| formula | space group | case | method | remark | result |
|---|---|---|---|---|---|
| rutile SnO2 | P42/mnm | N on O's site next to Sb on Sn's site | HSE06 | N_O–Sb_Sn(+6) may not be converged; the host may rearrange around N_O–Sb_Sn(+6); N_O(+5) can rearrange into a lower defect; N_O(+5) may not be converged; the host may rearrange around N_O(+5) | pair binding energy for N_O[5+] + Sb_Sn[+] → (N_O-Sb_Sn)[6+] (positive if bound) -0.68 eV |
| Al5 Mg1 Rh6 | Immm | (011) surface plane, outermost layer a half-occupied layer of Mg, subsurface Rh | r2SCAN | - | surface energy 2.45 J m-2 |
| Cd1 S1 Se4 Zn4 | Imm2 | v_S defect, in the growth that favours it most | r2SCAN with HSE06 band edges | further charges may be stable | defect formation energy with EF halfway between the VBM and CBM 1.17 eV |
| Rb4B9S9 | P-1 | (1-10) surface, ending in S over Rb | r2SCAN | - | change in distance of the outermost S atoms from the slab midplane on relaxation -0.16 Å |
| α-alumina | - | (N_O–v_Al) defect complex | HSE06 | N_O–v_Al(+2) can rearrange into a lower defect; N_O–v_Al(+1) can rearrange into a lower defect; N_O–v_Al can rearrange into a lower defect | double donor level (2+/+) above Ev 2.00 eV; double donor level (2+/+) below Ec 6.10 eV |
| Ti2Al0.75In0.25C | P63/mmc | random alloy | r2SCAN | - | atomic volume 14.2 A^3/atom |
| Hf1 Ir3 Y2 | P4/mmm | (100) surface plane, outermost layer a half-occupied layer of Ir, subsurface Y2Hf | r2SCAN | - | surface energy 1.87 J m-2 |
| alpha-quartz SiO2 | P3221 | C on Si's site next to a vacancy of O | PBE0 | some electrons of C_Si–v_O(-3) may be the host's own; C_Si–v_O(-3) may not be converged | triple acceptor level (2−/3−) above Ev 8.13 eV |